First-principles data

Within r2SCAN, a defect pair of Si replacing In and Ti replacing In in bixbyite In₂O₃ (Ia3̄, cubic) (q = +2, 6-fold coordinated In site, host In–O bond lengths 2.13–2.23 Å) (remark: such values missed their lab check, which had only other elements) is found to have an In 3d XPS binding energy shift from the pristine host (initial-state approximation, one atom 2.9 Å away from the defect center) of 0.95 eV, an In 3d XPS binding energy shift from the pristine host (initial-state approximation, one atom 3.1 Å away from the defect center) of 0.69 eV, an In 3d XPS binding energy shift from the pristine host (initial-state approximation, one atom 4.1 Å away from the defect center) of 0.90 eV, an In 3d XPS binding energy shift from the pristine host (initial-state approximation, one atom 4.2 Å away from the defect center) of 0.92 eV, an In 3d XPS binding energy shift from the pristine host (initial-state approximation, one atom 4.5 Å away from the defect center) of 0.56 eV and an In 3d XPS binding energy shift from the pristine host (initial-state approximation, one atom 5.1 Å away from the defect center) of 0.36 eV.